r2SCAN run on ilmenite-type nickel(II) titanate, under uniaxial strain of -1% in the [0001] direction finished: maximum local spin moment = 1.641 μB, E(ε) − E(0) = 0.809 meV per atom, longitudinal stress in uniaxial tension (+) or compression (−) = -2.305 GPa [lab value: unstrained NiTiO3 (R-3): ordered moment = 2.3 μB (for Ni, neutron diffraction)]